Simulation summary

Within r²SCAN, cubic MgAg7 in Fm-3m, No. 225 (spin-orbit: if heavy) is found to have a phonon-limited resistivity at 300 K along the best direction in r2SCAN, with any correction for spin-orbit coupling of 2.78 μΩ cm, a ratio of the highest to the lowest resistivity by direction in r2SCAN, with any correction for spin-orbit coupling of 1.00, a phonon-limited resistivity at 77 K by Ziman's formula in r2SCAN, with any correction for spin-orbit coupling of 0.53 μΩ cm, a rise of the phonon-limited resistivity with temperature at 300 K in r2SCAN, with any correction for spin-orbit coupling of 0.350 % per K, a Drude lifetime of the electrons at 300 K in r2SCAN, with any correction for spin-orbit coupling of 24.0 fs and a plasma energy in r2SCAN, with any correction for spin-orbit coupling of 8.57 eV.
rhombohedral MgIn2SnO6 in R3, No. 146 was studied in HSE, where its calculated least direct gap equals 3.68 eV, its density equals 6.52 g/cm³ and its energy above competing phases equals 29 meV/atom.
In the lab, Al2TiO5 (orthorhombic, Cmcm) shows a density of 3.62 g/cm³. Within r²SCAN, orthorhombic Al2TiO5 (aluminum titanate) in Pnma, No. 62 is found to have a density of 3.70 g/cm³, an energy above competing phases of 41 meV/atom and a cohesive energy of 6.53 eV/atom.
MgBe3Te4 in I-42m was studied in r²SCAN, where its magnetic moment equals 0.00 μB/atom.
Within r2SCAN+rVV10, ScIn17N18 in R3m (temperature: 300, grain: 20) is found to have a lattice thermal conductivity along c at 300 K by the Boltzmann equation in r2SCAN of 63.28 W/(m K).
Within r2SCAN+rVV10, tetragonal Ti2Co2SnTe in I-42d, No. 122 (temperature: 300) is found to have a lattice thermal conductivity along c at 300 K by the Boltzmann equation in r2SCAN of 18.62 W/(m K).
ZnSb2 in P43212 was studied in r²SCAN, where its volume equals 27.4 Å³/atom.
a monoclinic FePt2SbO8(1 1 1) slab in P2, No. 3 was studied in r2SCAN+U (remark: may be polar), where its surface energy equals 1.57 J/m2.